compound	symmetry	functional	r2SCAN electronic specific heat coefficient γ, including any spin-orbit correction [mJ/(mol K²)]
Y3Mg5	Cmmm	r²SCAN with the coupling to phonons	15.51